formula & symmetry & case & functional & total energy per atom referenced to zero strain [meV atom⁻¹] & average in-plane stress (tensile positive) [GPa] \\
\hline
Fe₃Ni₅ & R-3m & ε_biax = +1.6% in the (0001) plane, all other strains zero & PET-OMat-S (machine-learned potential) & 7.119 & 6.134 \\